Calculated properties

[r²SCAN] TiV4Cr in No. 123: magnitude of the Cr quadrupole coupling constant = 7.78 MHz, max. NQR freq. (Cr) = 3.89 MHz
[r²SCAN] LaCuW2O8 in No. 2: magnitude of the Cu quadrupole coupling constant = 46.8 MHz, max. NQR freq. (Cu) = 24.3 MHz, EFG tensor eigenvalue V_zz for W = 20.8 ×10²¹ V/m², asymmetry parameter of the electric field gradient at W = 0.99